DFT results

According to HSE06-D3(BJ)//r2SCAN+rVV10, the etch step (*O)Si(OH)3 + HCOOH(g) → *OH + Si(OCHO)(OH)3(g) (HCOOH breaking the last Si-O back bond; once the site has reacted with 2 H2O) on a-SiO2 (4.1 OH/nm²) (scission of the 1.63 Å bond at the Si with starting Si-O bonds of 1.61, 1.61, 1.63 and 1.65 Å, in-plane cell area 1.45 nm²) (remark: one patch of a glass that a learned potential made; one site of one small amorphous model; the surface is metastable, as it has a lower form) has a computed band gap of the thin slab before the reaction step, including surface states of 7.34 eV, a vacuum-aligned HOMO level of the starting slab of -8.99 eV, a lowest unoccupied level of the slab relative to the vacuum level before reaction of -1.65 eV, a computed transition-state bandgap of the thin slab with surface states of 6.47 eV, a computed E_LUMO − E_HOMO of the reacted thin slab (surface states counted, any gas product removed) of 7.55 eV and a vacuum-aligned highest occupied level of the product slab, free of gaseous products of -8.96 eV. According to r2SCAN+rVV10, the etch step (*Si)SiHF2 + H2O(g) → *SiH + SiHF2(OH)(g) (H2O breaking the last Si-Si back bond) on Si(111) with a single hydrogen atom chemisorbed on each first-layer silicon atom (simulation cell of 1.15 nm²) (remark: its k-points omit Γ, so the gap may be too wide) has a computed band gap of the thin slab before the reaction step, including surface states of 1.43 eV, a computed transition-state bandgap of the thin slab with surface states of 1.43 eV and a computed E_LUMO − E_HOMO of the reacted thin slab (surface states counted, any gas product removed) of 1.43 eV.